When one HCl molecule in FSG dielectric (SiOF) with [F] = 7 at.% (Si36F8O68) (at one cell's bottleneck, in a ring of 10 Si and 10 O atoms, centred 1.74 Å from the nearest atom of the undisturbed glass, closest contact H to O 1.82 Å) is calculated with r2SCAN+rVV10 (remark: not checked against measurements; the glass is a bond-switching model), the bottleneck energy of the easiest permeation path through the glass, relative to the permeant in vacuum is 1.00 eV, the migration energy E_m (deepest site to the peak of the lowest-barrier path across the glass) is 1.41 eV and the ΔE_ZPE for the barrier to permeation is 0.07 eV.

We ran r2SCAN+rVV10 + transition-state theory with a kT/h prefactor on an O vacancy close to the interface between SiO2 and 4H-SiC(11-20) (1.2 Å into the amorphous SiO2 from interface 1, total charge 0, reaction: Si-Si + H2 → Si-H + H-Si) (remark: one path at one site in one model; not checked against measurements) and found that its order of magnitude, log10(k/s⁻¹), of the forward rate with zero-point vibrational energy correction at 125 °C is -7.2, its order of magnitude, log10(k/s⁻¹), of the forward rate with zero-point vibrational energy correction at 400 °C is 1.3, its zero-point-corrected log10 of the reverse reaction rate in s⁻¹ at 125 °C is -13.7 and its zero-point-corrected log10 of the reverse reaction rate in s⁻¹ at 400 °C is -2.6.

We ran r2SCAN on HSE06 geometries on Nb on Hf's site next to S on O's site in monoclinic HfO2 (space group P21/c) (charge -1, spin 1, on the O site with 3 Hf at a mean 2.08 Å, about C1 symmetry, nucleus: O with 2 Hf at 2.02 to 2.05 Å and 1 Nb at 2.16 Å, 2.16 Å from the atom with the most spin) (remark: the sign means little, as η is near 1) and found that its C_Q(¹⁷O) is -1.78 MHz.

We ran r2SCAN+rVV10 on adsorbed SiH2Cl2 on clean NiO(100) (adsorbed without dissociation, 0.73/nm²) (remark: no Hubbard U) and found that its deformation energy of the substrate is 0.98 eV, its adsorbate contribution to the deformation energy is 3.19 eV, its adsorbate-surface interaction energy relative to the deformed fragments is -5.85 eV, its ΔE_c,nl on adsorption (nonlocal dispersion term) is -0.40 eV, its adsorption ΔZPE is 0.03 eV and its highest harmonic wavenumber of the adsorbate is 2247 1/cm.

We ran PBEsol ΔSCF on r2SCAN+rVV10 geometries on a C atom (in C9H21O3Ti; bonded to H, O and 2 C; one of 3 alike) of the adsorbed product of the step O-SiMe3* + Ti(OiPr)4 → O-Ti(OiPr)3* + SiMe3(OiPr) (earlier: SiMe3(NMe2) binds at O-H and loses NMe2 as HNMe2) on α-cristobalite SiO2(101) with 4.9 single silanols per nm² (coverage 0.61 per nm²) (remark: its lab check passed, but had no case like this; the product may have lower forms) and found that its C 1s BE (vs. E_vac of the adsorbate-free surface, one-point calibration to experiment) is 292.14 eV.

We ran r2SCAN ΔSCF on a complex of a substitutional Hf impurity at the Al site and a substitutional Si impurity at the Al site in wurtzite AlN (space group P6_3mc, hexagonal) (charge 0, atom: Hf with 4 N at 2.02 to 2.17 Å, part of the defect) (remark: such values missed their lab check, which had only other elements; the frozen core may make Hf's shifts 10 to 20% too large) and found that its Hf 4f binding energy minus that of hafnium substituting for aluminum in charge state +1 is -1.39 eV, its initial-state Hf 4f binding-energy shift with respect to the Hf_Al defect with charge +1 is -1.18 eV and its final-state relaxation contribution to the Hf 4f BE shift (reference: Hf on the Al sublattice at charge +1) is -0.21 eV.

When rutile TiO2 with 2 Al_Ti and 1 V_O per 8-f.u. cell (most stable of the arrangements considered, (110) epilayer, 50% of the pseudomorphic strain on RuO2, symmetry Cm, ideal rutile lattice directions, a no longer than b) is calculated with PBEsol (remark: not checked against measurements; the film keeps a shear from its dopants' order), the unit-cell dimension a is 4.509 Å, the lattice parameter b is 4.509 Å and the length of lattice vector c is 3.021 Å.

When one excess Rh atom in CoSi2 (space group Fm-3m, cubic) (on a Co site, having kicked out the Co atom) is calculated with PBEsol + defect scattering theory (remark: not checked against measurements; less reliable, as a host atom has left its site), the specific residual resistivity (dilute limit) is 9.76 μΩ cm per at.%.